First-principles data

compound & system & theory & remark & result \\
\hline
free-standing (101) slab of tetragonal (P42/nmc) HfO2 with 3 cation layers & indices defined for lattice constants 3.6, 3.6, 5.2 Å, nothing adsorbed & one-shot HSE06 on r²SCAN+rVV10 orbitals and geometries & not checked against measurements; the k-mesh can miss a band edge & ionisation potential averaged over the two faces 7.92 eV; χ (mean of both faces) 1.81 eV; computed band-gap energy (counting any surface states) 6.1 eV \\
a free-standing (101) film of 5 cation layers cut from tetragonal (P42/nmc) Hf0.5Zr0.5O2 & indexed on a 3.6 × 3.6 × 5.2 Å cell, Hf and Zr in alternate planes, at +1.5% biaxial strain, bare & one-shot HSE06 on r²SCAN+rVV10 orbitals and geometries & not checked against measurements; it may have no barrier to the lower form; only metastable; the k-mesh can miss a band edge & ionization potential (IP) on the positive-polarization side 7.77 eV; IP (P⁻ surface) 7.84 eV; χ (P⁺ surface) 2.21 eV; E_ea (negatively polarised face) 2.28 eV; computed band-gap energy (counting any surface states) 5.6 eV \\
isolated slab with 4 metal-atom layers built from bulk P21/c ZrO2 in the (011) orientation & adsorbate-free & r²SCAN+rVV10 & the same calculation in HSE06 missed its lab check; the k-mesh can miss a band edge & ionization energy from the bulk VBM averaged over both surfaces 6.32 eV \\
free-standing rock-salt (Fm-3m) GaN(100) slab with 6 cation layers & adsorbate-free & one-shot HSE06 on r²SCAN+rVV10 orbitals and geometries & this method missed its lab check; the k-mesh can miss a band edge & ionization energy from the bulk VBM averaged over both surfaces 5.35 eV \\